1. Ti2NiAl9 (P-1): BEEF-vdW energy of formation -0.2 eV/atom
2. Cd2SiO4 (I-42m): r2SCAN energy of formation -2.0 eV/atom
3. Sr2ZnCdC4N8 (Amm2): r2SCAN (remark: doubtful: the cell and its end members may not have kept one structure) energy of mixing from SrZnC2N4 and SrCdC2N4 in the Cmcm structure 9.172 meV/atom
4. Na2TeCl4I2 (I4/m): DD-r2SCANH calculated smallest direct gap 1.926 eV
5. LaAuSn (P63mc): PBEsol (remark: doubtful: the average over energy may be far from the value at the Fermi level itself, and can even change the other way) density of states within about 0.2 eV of the Fermi level 0.217 states/eV per atom
6. K2Na2SSe (P4mm): MACE-MPA-0 (machine-learned potential) volume 28 Å³/atom
7. CaMg3Sb2N6 (P1): optB86b-vdW (remark: doubtful) hole mass (harmonic mean over directions) 3.450 m_e
8. Pb3Sc4O9 (R-3): r2SCAN lowest optical phonon at the zone centre (negative if imaginary) -128.7 cm⁻¹
9. Bi2S2Se (R-3m), +0.8% strain applied along the [1-100] axis: r2SCAN+D3(BJ) energy relative to the unstrained cell 0.369 meV/atom, uniaxial stress, positive in tension 0.555 GPa
10. Ru2Al3 (I4/mmm), +1% uniaxial strain along [100]: HSE06 lowest optical phonon at the zone centre (negative if imaginary) 147.5 cm⁻¹
11. Cd2Zn4S5Se (R3m): r2SCAN+D3(BJ) calculated smallest direct gap 1.826 eV
12. HfZrSi4C6 (Cm): LDA (remark: doubtful: it includes the strain energy of another functional's geometry) energy of formation -0.1 eV/atom
13. SrLaZn2Ga2 (P-3m1): r2SCAN resistivity times mean free path, ρλ (along c) 18.92 10⁻¹⁶ Ω m²
14. CaThBr6 (C2/m): r2SCAN+D3(BJ) (remark: without LO-TO splitting) top optical phonon 223 cm-1
15. CuAuZnGeTe4 (I-4): PET-MAD-S 1.6 (machine-learned potential) (remark: without LO-TO splitting) top optical phonon 199 cm-1
16. CdZrNi2 (P4/mmm): GAM energy of formation -0.2 eV/atom
17. RbMgBiCl6 (P312): DD-PBE0 calculated band gap 6.4 eV
18. Cd4SSe3 (Pm), -0.8% biaxial strain parallel to (001): evGW0@r2SCAN calculated band gap 1.5 eV
19. Mo4SiC2P (P-6m2): HSE06 density of states within about 0.2 eV of the Fermi level 0.489 states/eV per atom
20. Cs5CuSb2 (R-3m): DD-RSH-CAM calculated band gap 1.8 eV
21. Cd4S2SeTe (R3m): PBEsol volume 28 Å³/atom
22. RuCuZn (P4/nmm): r2SCAN density 9.893 g/cm³, mean distance to the nearest neighbour 2.534 Å, lattice constant a 2.748 Å, lattice constant c 10.22 Å, mean distance from the Zn site to its 14 nearest neighbours 2.761 Å
23. MgCd2ZnSO3 (Pm): HSE06 calculated smallest direct gap 1.704 eV
24. GaAl4P2As3 (I-4m2), -1.5% strain applied along the [110] axis: rev-vdW-DF2 energy relative to the unstrained cell 1.201 meV/atom, uniaxial stress, positive in tension -1.124 GPa